When gamma-TiCu [P4/nmm] (-0.8% uniaxial strain along [100]) is calculated with EAM (force field), the energy difference ΔE with respect to the unstrained lattice is 0.022 meV per atom and the axial stress under uniaxial loading (tensile positive) is -0.142 GPa.
We ran PET-OMat-S (machine-learned potential) on the indium chromium oxide InCrO3 [R3c] (+2% (11-20) biaxial strain) and found that its energy difference ΔE with respect to the unstrained lattice is 7.542 meV per atom and its direction-averaged in-plane stress σ_ip (positive for tension) is 5.031 GPa.
We ran AM05 on MoAg intermetallic [P4/mmm] (+2.4% (001) biaxial strain, out-of-plane dimension fixed) (remark: doubtful) and found that its energy difference ΔE with respect to the unstrained lattice is 28.21 meV per atom.
We ran PET-MAD-S 1.6 (machine-learned potential) on wurtzite gallium(III) phosphide (-1.5% (0001) biaxial strain) and found that its energy difference ΔE with respect to the unstrained lattice is 5.656 meV per atom and its direction-averaged in-plane stress σ_ip (positive for tension) is -3.069 GPa.
We ran PET-OMat-S (machine-learned potential) on the indium sodium oxide InNaO [P4/mmm] (-0.5% (001) biaxial strain) and found that its energy difference ΔE with respect to the unstrained lattice is 0.223 meV per atom and its direction-averaged in-plane stress σ_ip (positive for tension) is -0.432 GPa.
When SiGe [P63/mmc] (+1.2% uniaxial strain parallel to [11-20]) is calculated with PET-OMat-S (machine-learned potential), the energy difference ΔE with respect to the unstrained lattice is 1.195 meV per atom and the axial stress under uniaxial loading (tensile positive) is 1.494 GPa.
When nickel dioxide (NiO2) [Fd-3m] (-1% (001) biaxial strain) is calculated with MACE-MPA-0 (machine-learned potential), the energy difference ΔE with respect to the unstrained lattice is 1.387 meV per atom and the direction-averaged in-plane stress σ_ip (positive for tension) is -2.154 GPa.
When an atomically thin sheet of GeSb2STe3 (uniaxial strain of +1.5% in the sheet plane, transverse to the shortest primitive vector) is calculated with PBEsol, the energy difference ΔE with respect to the unstrained lattice is 1.055 meV per atom and the uniaxial stress (tension positive) is 1.211 N/m.
We ran EAM (force field) on Fe3CoPdNi intermetallic [Amm2] (-1.5% uniaxial strain parallel to [001]) and found that its energy difference ΔE with respect to the unstrained lattice is 0.293 meV per atom and its axial stress under uniaxial loading (tensile positive) is -0.454 GPa.
When the barium zinc sulfide Ba2ZnS3 [Pnma] (-0.5% (001) biaxial strain) is calculated with PET-OMat-S (machine-learned potential), the energy difference ΔE with respect to the unstrained lattice is 0.331 meV per atom and the direction-averaged in-plane stress σ_ip (positive for tension) is -0.389 GPa.
We ran PBE on RuNiAl2 intermetallic [P4/mmm] (+1.2% uniaxial strain parallel to [001]) (remark: doubtful: it includes the strain energy of another functional's geometry) and found that its energy difference ΔE with respect to the unstrained lattice is -2.676 meV per atom.
We ran SevenNet-l3i5 (machine-learned potential) on chromium monoboride (CrB) [Cmcm] (-0.8% (001) biaxial strain) and found that its energy difference ΔE with respect to the unstrained lattice is 1.591 meV per atom and its direction-averaged in-plane stress σ_ip (positive for tension) is -3.832 GPa.